Simulation summary

compound	space group	case	functional	result
Sr2Ga3	Cmcm	-	r²SCAN	length of lattice vector a 4.785 Å; unit-cell parameter b 26.98 Å; unit-cell edge length c 4.320 Å; D_calc 4.579 g cm⁻³; average nearest-neighbor distance 2.860 Å; shortest interatomic distance d_min 2.491 Å
tetragonal ZrWCoSi2	I-4m2, tetragonal	molybdenum substitutional on tungsten (Mo_W), 1 of 5 replaced	PBEsol	length of lattice vector a 3.734 Å; unit-cell edge length c 10.69 Å; mean dopant-site bond length (CN = 8) 2.531 Å; volume change per atom -0.069 %
cubic SnO2	Pa-3, cubic	phosphorus substitutional on oxygen (P_O), 1 of 16 replaced	r²SCAN	length of lattice vector a 5.240 Å; mean dopant-site bond length (CN = 3) 2.169 Å; volume change per atom 8.228 %
orthorhombic NbPdSi	Pnma, orthorhombic	nickel substitutional on palladium (Ni_Pd), 1 of 8 replaced	r²SCAN	length of lattice vector a 6.432 Å; unit-cell parameter b 3.743 Å; unit-cell edge length c 7.407 Å; mean dopant-site bond length (CN = 4) 2.362 Å; volume change per atom -1.328 %